Simulation summary

tetragonal Cu2O8SmSr2Ta [P4/mmm, #123]
functional: r2SCAN
elastic stiffness C11: 365 GPa
elastic stiffness C12: 113 GPa
elastic stiffness C13: 72.6 GPa
elastic stiffness C33: 193 GPa
elastic stiffness C44: 54.2 GPa
elastic stiffness C66: 99.6 GPa

triclinic Mn8Sc3W [P1, #1]
functional: r2SCAN
remark: metallic, and in good metals electrons carry most of the heat
Pugh ratio (K/G): 1.10
P-wave velocity VP: 4.96 km s⁻¹
transverse sound velocity: 3.18 km s⁻¹
Debye velocity: 3.49 km s⁻¹
Debye temp.: 414 K
κph,min: 1.0 W/(m·K)

tetragonal KLi2PS4 [I-42m, #121]
functional: r2SCAN
S quadrupolar coupling magnitude: 32.8 MHz
frequency of the uppermost S NQR line: 16.5 MHz

tetragonal Ga2InMg3 [P4/mmm, #123]
functional: r2SCAN
reflectivity at 450 nm: 82 %
reflectivity at 550 nm: 72 %
reflectivity at 633 nm: 72 %
reflectivity at 650 nm: 72 %